First-principles data

Calculations on a loss peak (mostly the antisymmetric N-H stretch of weakly hydrogen-bonded NH2 bonded to Si; the higher in wavenumber of 2 such) in the infrared difference spectrum (after less before, reacting groups only, field normal to the surface, 20 cm-1 line width) of the step N-H* + HfCl4 → N-HfCl3* + HCl on α-cristobalite SiO₂(101) at a coverage of 4.9 NH₂ nm⁻² (supercell cross-section 1.6 nm²) with r2SCAN+rVV10 (remark: such values missed their lab check in r2SCAN+rVV10; one of several forms of this termination; the product may have lower forms) yield a harmonic normal-mode frequency of 3610 1/cm.

With r2SCAN+rVV10, we obtain for the band of the torsion of OH bonded to Hf (mixed with the Hf-O stretch of OH bonded to Hf; one mode per cell) at the reacting site before the step OH* + CF3COOH → O2CCF3* + H2O on (-111) facet of monoclinic HfO₂ hydroxylated to 2.3 terminal and 2.3 bridging OH sites per nm² (supercell cross-section 1.3 nm²) (remark: such values missed their lab check in r2SCAN+rVV10) a harmonic normal-mode frequency of 533 1/cm.

With PBEsol at r2SCAN's lattice, we obtain for Bi_Si–C_Si in Si (silicon) (charge +1, C3v symmetry, local vibrational mode: the only one, 2-fold degenerate) a harmonic wavenumber for a supercell of 64 lattice sites with single-k-point sampling of 642 1/cm.

Calculations on the band of the Si-H stretch of SiH bonded to two C and Si (one mode per cell) at the reacting site after the step CH3(g) + H* → CH4(g) (at a surface Si atom) on H-covered 3C-SiC(001)-2×1 (supercell cross-section 1.5 nm²) with r2SCAN+rVV10 (remark: the product may have lower forms) yield a harmonic normal-mode frequency of 2169 1/cm, a fundamental frequency in the Morse oscillator model of 2090 1/cm and a harmonic wavenumber ν̃ of the deuterated analogue (D instead of H) of 1560 1/cm.

With r2SCAN+rVV10, we obtain for the band of the bend of OH bonded to two Al (the 4th highest in wavenumber of 4 such; one mode per cell) at the reacting site after the step O-H* + O-HfCl3* → (O)2HfCl2* + HCl (earlier: HfCl4 binds at O-H and loses Cl as HCl) on hydroxylated α-Al2O3(0001), with 15.3 bridging OH per nm² (1.4 nm² cell) (remark: such values missed their lab check in r2SCAN+rVV10; the product may have lower forms; less sure, as it couples to atoms that were held) a harmonic normal-mode frequency of 756 1/cm.

With r2SCAN meta-GGA, we obtain for Fe_Ga–Si_Ga in GaN (gallium nitride) (charge +1, C1 symmetry, local vibrational mode: the 3rd highest of 7) (remark: may lie within the host's longitudinal optical band) a mode frequency (harmonic) of 772 1/cm and a harmonic wavenumber for ²⁸Si → ³⁰Si isotopic substitution at the Si atom of the defect of 769 1/cm.

Calculations on the band of the N-H stretch of hydrogen-bonded NH2 bonded to two Si (the lower in wavenumber of 2 such; one mode per cell) at the reacting site after the step N-H* + MoF6 → N-MoF5* + HF on β-Si₃N₄(0001) functionalized with NH₂ at 6.0/nm² and NH at 6.0/nm² (supercell cross-section 1.5 nm²) with DFT (PBEsol) (remark: such values missed their lab check in r2SCAN+rVV10; the product may have lower forms) yield a harmonic normal-mode frequency of 2593 1/cm.

Calculations on gaseous CoI2⁻ (triplet, anion of: cobalt diiodide) with ωB97X-D3(BJ) yield a harm. freq. (mode 1/4, ascending) of 65 1/cm, a harm. freq. (mode 2/4, ascending) of 68 1/cm, a harm. freq. (mode 3/4, ascending) of 134 1/cm and a harm. freq. (mode 4/4, ascending) of 293 1/cm.

Calculations on the band of the twist of NH2 bonded to two Ru (one mode per cell) at the reacting site after the step NH3 → NH2* + H* (NH3 dissociates at a bond to H) on bare Ru(0001) (1.0 nm² cell) with rev-vdW-DF2 (remark: such values missed their lab check in r2SCAN+rVV10; the product may have lower forms) yield a harmonic normal-mode frequency of 619 1/cm.

With ωB97X-D3(BJ), we obtain for gaseous HNSi⁺ (doublet, cation of: iminosilylene) a harm. freq. (mode 1/4, ascending) of 415 1/cm, a harm. freq. (mode 2/4, ascending) of 429 1/cm, a harm. freq. (mode 3/4, ascending) of 1031 1/cm and a harm. freq. (mode 4/4, ascending) of 3574 1/cm.

With ωB97X-D3(BJ), we obtain for gaseous BCl(OH) (name: chloro(hydroxo)boron) a harm. freq. (mode 1/6, ascending) of 378 1/cm, a harm. freq. (mode 2/6, ascending) of 530 1/cm, a harm. freq. (mode 3/6, ascending) of 745 1/cm, a harm. freq. (mode 4/6, ascending) of 1045 1/cm, a harm. freq. (mode 5/6, ascending) of 1365 1/cm and a harm. freq. (mode 6/6, ascending) of 3884 1/cm.

Calculations on gaseous CoOCl⁺ (quartet, cation of: chlorooxocobalt) with ωB97X-D3(BJ) (remark: a ground state's spin is unsure) yield a harm. freq. (mode 1/3, ascending) of 182 1/cm, a harm. freq. (mode 2/3, ascending) of 467 1/cm and a harm. freq. (mode 3/3, ascending) of 926 1/cm.

Calculations on C_O–Si_Hf in ordered Hf₀.₅Zr₀.₅O₂ (space group Pc) (polar orthorhombic phase, Hf and Zr in alternate (001) planes, charge +4, at a 4-fold site of O, C1 symmetry, local vibrational mode: the 3rd highest of 5, mainly a stretch of O-Si) with PBEsol at r2SCAN's lattice (remark: its lab check passed, but had no case like this) yield a mode frequency (harmonic) of 873 1/cm.

Calculations on B_Be–Hᵢ in wurtzite beryllium oxide (charge -2, C1 symmetry, local vibrational mode: the 3rd highest of 3, a bend or wag of H across its bond to B) with HSE06 at r2SCAN's lattice yield a mode frequency (harmonic) of 1161 1/cm.

With DFT (PBEsol), we obtain for the band of the antisymmetric stretch of H bonded to two Si (one mode per cell) at the reacting site after the step Cl* + H* → HCl(g) (with both atoms from the first of two neighbouring top atoms that aren't dimerised (SiH-Cl and SiH-H); each site atom also has an outer H) on otherwise H-covered Ge(001)-2×1, with its top layer of Si (2.6 nm² cell) (remark: the product may have lower forms) a harmonic normal-mode frequency of 1602 1/cm.

Calculations on the point defect C_S in 2H-molybdenum disulfide (space group P6₃/mmc) (2H polytype, at the measured lattice, charge 0, C3v symmetry, local vibrational mode: the 2nd highest of 2) with RPBE yield a mode frequency (harmonic) of 598 1/cm.